1. disordered RuO2/Ru(0001) with 3.8 OH nm⁻², a stand-in for ruthenium's native oxide, reaction Ru(EtCp)2 → C14H17Ru* + H* (by C-H scission, on the surface's metal atoms; Ru(EtCp)2 = bis(ethylcyclopentadienyl)ruthenium) at a full inhibitor layer of (dimethylamino)trimethylsilane (bound by SiMe3(NMe2) + H* → SiC3H9* + C2H7N; 2.5 per nm²), less one molecule per cell,, 1.57 nm² cell: r2SCAN+rVV10 (remark: not checked against measurements; from a constrained structure, not a true saddle; one patch of a glass that a learned potential made) change in transition-state energy on inhibition, inhibited minus uninhibited, most favourable site on each surface 0.32 eV
2. bare (111) face of copper, reaction Ru(tmm)(CO)3 → Ru(tmm)(CO)2* + CO* (Ru(tmm)(CO)3 = tricarbonyl(trimethylenemethane)ruthenium) at a full inhibitor layer of trichloro(propyl)silane (bound by Si(nPr)Cl3 → SiC3H7Cl2* + Cl*; 2.0 per nm²), less one molecule per cell,, 1.48 nm² cell: r2SCAN+rVV10 (remark: not checked against measurements; a higher saddle may lie on the way; the inhibitors move aside, over an unknown barrier) change in transition-state energy on inhibition, inhibited minus uninhibited, most favourable site on each surface -0.18 eV
3. a-SiO2 with an OH site density of 4.1 sites/nm², reaction O-H* + Ta(NtBu)(NMe2)3 → O-Ta(NtBu)(NMe2)2* + HNMe2 (Ta(NtBu)(NMe2)3 = (tert-butylimido)tris(dimethylamido)tantalum) at a full inhibitor layer of (dimethylamino)trimethylsilane (bound by SiMe3(NMe2) + H* → SiC3H9* + C2H7N; 2.8 per nm²), less one molecule per cell,, 1.45 nm² cell: r2SCAN+rVV10 (remark: not checked against measurements; includes a rearrangement of the surface; one patch of a glass that a learned potential made; the slab has a lower form) change in transition-state energy on inhibition, inhibited minus uninhibited, most favourable site on each surface 0.46 eV
4. a-Al2O3 with an OH site density of 7.2 sites/nm², reaction O-H* + MoF6 → O-MoF5* + HF at a full inhibitor layer of ethanol (bound by EtOH + OH* → C2H5O* + H2O; 5.4 per nm²), less one molecule per cell,, 1.11 nm² cell: r2SCAN+rVV10 (remark: not checked against measurements; one patch of a glass that a learned potential made; the slab has a lower form) change in transition-state energy on inhibition, inhibited minus uninhibited, most favourable site on each surface 1.04 eV